DFT results

compound & space group & system & theory & remark & ΔE$_{sub}$ [eV] \\
\hline
Mg8YAg4 & C2/m & Cd substituting for Mg (12-fold site), 1 in 16 & DFT (PBEsol) & - & -0.2 \\
hexagonal MgCo$_6$AsP$_3$ & P$\bar{6}$m2, No. 187 & Fe on the Co site (4-fold site), 1/18 substitution & MACE-MPA-0 (machine-learned potential) & - & 0.3 \\
tetragonal Hf$_2$Sb & I4/mmm, No. 139 & Bi on the Sb site, 1/16 substitution & HSE06 hybrid DFT & - & 0.8 \\
Sc3Rh4Ga & R-3m & Cu substituting for Rh (8-fold site), 1 in 16 & MS1 & doubtful: it includes the strain energy of another functional's geometry & 1.8 \\
trigonal ZrTiNb$_2$N$_4$ & P3m1, No. 156 & O on the N site (next to 3 Nb and 3 Ti), 1/16 substitution & SevenNet-0 (machine-learned potential) & - & -1.2 \\
monoclinic Ca$_2$Pt$_2$In$_3$Ga & Cm, No. 8 & Ta on the Ca site (next to 3 Ga, 7 In and 3 Pt), 1/8 substitution & rMS-RPBEl & doubtful: it includes the strain energy of another functional's geometry & 2.9 \\
orthorhombic SrPb$_3$S$_4$ & Cmmm, No. 65 & Sb on the S site (next to 5 Pb and 1 Sr), 1/16 substitution & r2SCAN+rVV10 & - & 2.8 \\
Ta3MoAs4P4 & Cm & W substituting for Ta (next to 5 As, 3 P and 3 Ta), 1 in 9 & PET-OMat-S (machine-learned potential) & - & 0.8 \\
In3Ga2AlSb6 & Pm & As substituting for Sb (next to 1 Ga and 3 In), 1 in 12 & HSE06 hybrid DFT & - & -0.3 \\
Mg2ZrPt3 & P4/mmm & Sc substituting for Zr, 1 in 4 & MACE-MPA-0 (machine-learned potential) & - & -0.5 \\
trigonal In$_2$Al$_4$As$_5$Sb & P3m1, No. 156 & Ge on the Al site (site 2 of 4), 1/16 substitution & MACE-MPA-0 (machine-learned potential) & - & 1.3 \\
tetragonal molybdenum digermanide & - & Cd on the Ge site, 1/18 substitution & r2SCAN+SOC & - & 1.5 \\
orthorhombic Au$_4$Zn$_3$In & Pmma, No. 51 & Cd on the In site, 1/4 substitution & DFT (PBEsol) & - & -0.2 \\
orthorhombic In$_4$NP$_3$ & Pmm2, No. 25 & S on the N site, 1/4 substitution & HSE06 hybrid DFT & - & -1.9 \\
tetragonal CuGa$_4$Al & I4/mcm, No. 140 & In on the Al site, 1/4 substitution & PET-MAD-S 1.6 (machine-learned potential) & - & 0.5 \\
rhombohedral Zn$_7$S$_4$Te$_3$ & R3m, No. 160 & Sb on the Te site (site 1 of 3), 1/9 substitution & DFT (PBEsol) & doubtful: it relaxed to a cell whose proportions differ from the given one's by over 8% & 1.2 \\
hexagonal MgY$_2$N & P6$_3$/mmc, No. 194 & Cd on the Mg site, 1/8 substitution & DFT-LDA & doubtful: it includes the strain energy of another functional's geometry & -0.4 \\
rhombohedral Sr$_3$MoO$_6$ & R$\bar{3}$, No. 148 & K on the Sr site, 1/12 substitution & DFT (PBEsol) & - & 4.5 \\
Chevrel-phase Mo$_3$Te$_4$ & - & N on the Te site (3-fold site), 1/16 substitution & PET-OMAD-S (machine-learned potential) & - & 0.9 \\
Co4Si5 & P21/m & Mn substituting for Co (site 2 of 4), 1 in 16 & SevenNet-l3i5 (machine-learned potential) & - & 0.4 \\
triclinic HfZr$_2$MoC$_4$ & P$\bar{1}$, No. 2 & F on the C site (next to 2 Hf, 1 Mo and 3 Zr), 1/16 substitution & r2SCAN+SOC & doubtful: it includes the strain energy of another functional's geometry & -3.2 \\
ZrNbSi2As2 & P4mm & Ti substituting for Zr, 1 in 4 & DFT (PBEsol) & - & 0.5 \\
HfFeZn4 & F-43m & Ti substituting for Hf, 1 in 4 & DFT (PBEsol) & - & 0.4 \\
rhombohedral VTe$_2$H & R3m, No. 160 & Nb on the vanadium site, 1/13 substitution & r2SCAN+D3(BJ) & - & -0.9 \\